Computed values

H2 adsorbed on a full inhibitor layer of trimethoxy(propyl)silane (bound by Si(nPr)(OMe)3 → SiC5H13O2* + CH2O* + ½ H2; 2.0 per nm²) on clean W(110) surface (1.48 nm² supercell) was studied in transition-state theory on rev-vdW-DF2//r²SCAN+rVV10 (remark: r2SCAN+rVV10 missed its lab check on layers' densities and losses; the reference surface relaxed to a lower form), where its log10 k_des (k_des in s⁻¹) for desorption of the intact molecule at 150 °C equals 12.0, its log10 k_des (k_des in s⁻¹) for desorption of the intact molecule at 250 °C equals 12.0, its log10 k_des (k_des in s⁻¹) for desorption of the intact molecule at 350 °C equals 11.9 and its log10 k_des (k_des in s⁻¹) for desorption of the intact molecule at 450 °C equals 11.8.
wurtzite GaN with Ca on 16.7% of the cation sites and Hf on 16.7% of the cation sites ((0001) film at +2% biaxial strain, one quasi-random Ga32Ca8Hf8N48 cell) was studied in HSE06 on r²SCAN+rVV10 geometries (remark: this method missed its lab check), where its calculated electronic band gap (counting any defect levels) equals 2.37 eV.
a polar o-phase (Pca21) HfO₂ (110) film with 16 layers of metal ions and vacuum on both sides (uncapped clean surfaces, c-axis polar) was studied in r²SCAN+rVV10 (remark: not checked against measurements), where its mean QTAIM charge of the cations in cation plane 1 from the surface (top and bottom averaged) equals 2.57 e, its mean QTAIM charge of the cations in cation plane 2 from the surface (top and bottom averaged) equals 2.65 e, its mean QTAIM charge of the cations in cation plane 3 from the surface (top and bottom averaged) equals 2.66 e, its mean QTAIM charge of the cations in cation plane 4 from the surface (top and bottom averaged) equals 2.66 e, its mean QTAIM charge of the cations in cation plane 5 from the surface (top and bottom averaged) equals 2.66 e and its mean QTAIM charge of the cations in cation plane 6 from the surface (top and bottom averaged) equals 2.66 e.
Within HSE06, the Sn_{In}–Va_{O} complex in IGZO (InGaZnO₄) (space group P2/m) (ordered cations, In-site coordination 6 O (2.19 Å mean) and O-site coordination 3 In + 1 Zn (2.12 Å mean), magnetic moment 1 μB at charge +2 and 0 μB at charge +1) (remark: one charge is never the lowest (negative U); the pair isn't bound at some charges; such values missed their lab check) is found to have a lattice relaxation energy in charge state +2, starting from the relaxed structure of charge state +1 of 1.04 eV, a dimensionless Huang–Rhys coupling constant S for the defect relaxing in charge state +2 from its charge +1 geometry of 45, an effective vibrational energy ħΩ of the charge +2 state along the +2/+1 configuration coordinate of 19 meV, a lattice relaxation energy in charge state +1, starting from the relaxed structure of charge state +2 of 0.91 eV, a dimensionless Huang–Rhys coupling constant S for the defect relaxing in charge state +1 from its charge +2 geometry of 36 and an effective vibrational energy ħΩ of the charge +1 state along the +2/+1 configuration coordinate of 20 meV.
Within r²SCAN+rVV10, a C atom (in C4H12N, which has no bond to the surface; bonded to N and 3 C) of reacted tBuNH2 (turned into C4H12N (with H from the slab, with no bond to the surface)) on amorphous SiO₂ bearing 4.1 OH groups per square nanometer (adsorbed at an areal density of 0.69/nm²) (remark: one small patch, and a learned potential made the glass; the surface is metastable, as it has a lower form; other products may be lower) is found to have a C-N bond distance of 1.52 Å, a bond distance R(C–C) of 1.52 Å and a height above the topmost non-hydrogen atom of the adsorbate-free surface of -0.3 Å.
A C atom (in C5H13O2Si; bonded to 2 H, C and Si) of the adsorbed product of the step Si-H* + Si(nPr)(OMe)3 → Si-Si(nPr)(OMe)2* + MeOH on H-covered Si(100)-p(2×1) with all dimers doubly occupied (one H per dimer Si) (adsorbed at an areal density of 0.85/nm²) was studied in r²SCAN ΔSCF on r²SCAN+rVV10 geometries (remark: its lab check passed, but had no case like this; the product may have lower forms), where its BE(C 1s) relative to E_vac of the surface prior to adsorption (single-line experimental calibration) equals 288.84 eV.
Within r²SCAN-D4//PBE0-D3(BJ), the gas-phase reaction Cu(Me-amd) → CuH + CH3NC(CH3)NCH2 (Me-amd: N,N'-dimethylacetamidinate) (remark: not checked against measurements) is found to have a Δ_rH(298 K) of 162.5 kJ/mol.
Within PBEsol + Landauer transport, the Σ21 (4-21)[11-2] symmetric tilt grain boundary in rock-salt TaC (remark: the same calculation in r2SCAN missed its lab check on pure metals' clean boundaries) is found to have an areal resistance of 1.77 fΩ m², a mean electron reflection probability of 65.6 % and a conductance per area from the Landauer formula of 0.3702 ×10¹⁵ S/m².
Within r²SCAN+rVV10//rev-vdW-DF2, the bimolecular surface reaction of Al(CH₃)₃ and MoCl₄ adsorbates to Al(CH₃)₃Cl and MoCl₃ adsorbates on the (110) face of molybdenum (remark: this method puts whole depositions too far uphill; a pose with a barely broken bond is lower) is found to have a reaction energy relative to isolated adsorbed species, without coadsorbate interactions of 1.61 eV.
The etch step (*N)3Si(NH2) + HF(g) → (*N)2SiF(NH2) + *NH (HF breaking the Si-N back bond, with a neighbouring group of the surface as the proton's relay) on NH₂/NH-terminated β-Si₃N₄(101̄0) (4.5 NH₂/nm², 4.5 NH/nm²) (1.32 nm² surface cell) was studied in transition-state theory on rev-vdW-DF2//r²SCAN+rVV10 (remark: r2SCAN+rVV10 missed its lab check on barriers), where its log10 of the elementary-step rate per free surface site in s⁻¹ from the gas at p = 1 Torr and T = 250 °C equals -7.0, its log10 of the elementary-step rate per free surface site in s⁻¹ from the gas at p = 1 Torr and T = 600 °C equals -3.1, its log10 of the rate constant in s⁻¹ for reaction from the adsorbed state at 25 °C equals -18.8, its log10 of the rate constant in s⁻¹ for reaction from the adsorbed state at 250 °C equals -5.2 and its log10 of the rate constant in s⁻¹ for reaction from the adsorbed state at 600 °C equals 2.0.
A free-standing 1.86 nm thick (111) film of copper (Cu) (space group Fm3̄m) (thickness: 9 atomic layers, adsorbate: N (ordered, top side only), coverage: 9 atoms/nm²) was studied in r2SCAN (remark: the adsorbed layer is unstable against desorbing as molecules), where its separation of atomic planes 1 and 2 from the top after relaxation equals 2.109 Å, its separation of atomic planes 2 and 3 from the top after relaxation equals 2.063 Å and its separation of atomic planes 3 and 4 from the top after relaxation equals 2.074 Å.
HfO₂ with molybdenum on 12.5% of its cation sites and charge-compensating vacancies on 6.25% of its cation sites, in the polar orthorhombic Pca2_1 phase (unstressed, one Hf₂₆Mo₄O₆₄ special quasi-random structure, single-domain, long axis labelled 1, positive 3 along the polarization relative to the fluorite parent phase) was studied in HSE06 (remark: not checked against measurements; uncertain, as one strain is very soft), where its piezoelectric coefficient d31 equals -10.9 pm/V, its piezoelectric coefficient d32 equals -0.9 pm/V, its piezoelectric coefficient d15 equals -13.5 pm/V and its piezoelectric coefficient d24 equals 7.9 pm/V.